A sheet of Ta2VS6 was studied in DFT (PBE), where its work function equals 5.89 eV.
Within r2SCAN meta-GGA, the (110) surface of VTaC2 (P4/mmm) (4.4 Å film) (remark: doubtful: it includes the strain energy of another functional's geometry) is found to have a surface energy of 1.65 J/m2.